DFT results

Within r²SCAN, ordered Hf₀.₇₅Zr₀.₂₅PdGe (Cm, monoclinic) (under uniaxial strain of -1% in the [100] direction) is found to have a density of states within about 0.4 eV of the Fermi energy of 0.239 states/eV per atom, a strain energy per atom of 0.943 meV atom⁻¹ and a uniaxial normal stress (compression negative) of -1.726 GPa.